Simulation summary

Compound	Space group	System	Method	Result
MgInAlSe4	I-4	at 300 K	r2SCAN+rVV10	lattice contribution to the thermal conductivity 5.6 W m⁻¹ K⁻¹; lattice contribution to thermal conductivity in the isotopically pure limit 5.7 W m⁻¹ K⁻¹; lattice thermal conductivity at a grain size of 100 nm 2.9 W m⁻¹ K⁻¹; lattice heat diffusivity 3.9 mm²/s; volumetric specific heat at constant volume 1.42 MJ/(m³ K); heat-capacity-weighted phonon–phonon linewidth in per cent of frequency 1.0
cubic Cr₅AlS₈	F4̄3m	absolute temperature 600 K	DFT-r2SCAN	lattice contribution to the thermal conductivity 7.5 W m⁻¹ K⁻¹; lattice contribution to thermal conductivity in the isotopically pure limit 7.5 W m⁻¹ K⁻¹; lattice thermal conductivity at a grain size of 100 nm 4.2 W m⁻¹ K⁻¹; lattice heat diffusivity 3.4 mm²/s; volumetric specific heat at constant volume 2.20 MJ/(m³ K); heat-capacity-weighted phonon–phonon linewidth in per cent of frequency 1.5
rhombohedral VCu₃TeS₃	R3m	absolute temperature 300 K	DFT-r2SCAN	phonon thermal conductivity along the a axis 7.7 W m⁻¹ K⁻¹; phonon thermal conductivity along b 7.7 W m⁻¹ K⁻¹; κL,c 8.2 W m⁻¹ K⁻¹
trigonal PtMnGeO₆	P3̄1c	absolute temperature 600 K	r2SCAN+U	phonon thermal conductivity along the a axis 7.0 W m⁻¹ K⁻¹; phonon thermal conductivity along b 7.0 W m⁻¹ K⁻¹; κL,c 5.5 W m⁻¹ K⁻¹
M'-type TaTbO₄	-	absolute temperature 300 K	DFT-r2SCAN	lattice contribution to the thermal conductivity 7.3 W m⁻¹ K⁻¹; lattice contribution to thermal conductivity in the isotopically pure limit 7.3 W m⁻¹ K⁻¹; lattice thermal conductivity at a grain size of 100 nm 4.9 W m⁻¹ K⁻¹; lattice heat diffusivity 2.9 mm²/s; volumetric specific heat at constant volume 2.55 MJ/(m³ K); heat-capacity-weighted phonon–phonon linewidth in per cent of frequency 1.8
orthorhombic CoRb₂Se₂	Ibam	absolute temperature 300 K	r2SCAN+rVV10	lattice contribution to the thermal conductivity 1.2 W m⁻¹ K⁻¹; lattice contribution to thermal conductivity in the isotopically pure limit 1.2 W m⁻¹ K⁻¹; lattice thermal conductivity at a grain size of 100 nm 0.95 W m⁻¹ K⁻¹; lattice heat diffusivity 0.89 mm²/s; volumetric specific heat at constant volume 1.30 MJ/(m³ K); heat-capacity-weighted phonon–phonon linewidth in per cent of frequency 2.8
hexagonal Gd₂O₂S	P3̄m1	absolute temperature 600 K	DFT-r2SCAN	lattice contribution to the thermal conductivity 6.6 W m⁻¹ K⁻¹; lattice contribution to thermal conductivity in the isotopically pure limit 6.6 W m⁻¹ K⁻¹; lattice thermal conductivity at a grain size of 100 nm 4.5 W m⁻¹ K⁻¹; lattice heat diffusivity 2.8 mm²/s; volumetric specific heat at constant volume 2.32 MJ/(m³ K); heat-capacity-weighted phonon–phonon linewidth in per cent of frequency 2.7
trigonal ordered CrSe₁.₅S₀.₅	P3m1	absolute temperature 600 K	r2SCAN+rVV10	lattice contribution to the thermal conductivity 13 W m⁻¹ K⁻¹; lattice contribution to thermal conductivity in the isotopically pure limit 13 W m⁻¹ K⁻¹; lattice thermal conductivity at a grain size of 100 nm 8.2 W m⁻¹ K⁻¹; lattice heat diffusivity 6.3 mm²/s; volumetric specific heat at constant volume 2.08 MJ/(m³ K); heat-capacity-weighted phonon–phonon linewidth in per cent of frequency 1.4